DFT results

HSE06+D3(BJ) gives NbOFBr2 (space group C2) a heat of formation of -2.04 eV atom⁻¹.
r²SCAN gives LaAlGa2O6 (space group R-3, rhombohedral) an effective mass of electrons of 0.44 m_0.
PET-MAD-S 1.6 (machine-learned potential) predicts that CuZnAs (space group P63mc, hexagonal) (biaxially strained by +2.4% in the (11-20) plane, cell otherwise fixed) (remark: without LO-TO splitting) has an ω_max(Γ) of 218 1/cm.
PBEsol predicts that Sn2Si2CGe3 (space group Amm2) has a heat of formation of 0.37 eV atom⁻¹.
optB86b-vdW gives RePt2 (space group Cmcm, orthorhombic) a cell volume per atom of 15.0 Å^3/atom.
r²SCAN gives AuCu5In2 (space group I4/mmm, tetragonal) a cell volume per atom of 14.7 Å^3/atom.
BLYP gives YAlO2S (space group P4mm) a K_0 of 110 GPa.
SG4 predicts that Sc3Ru2Al (space group P4/mmm, tetragonal) has a cell volume per atom of 17.1 Å^3/atom.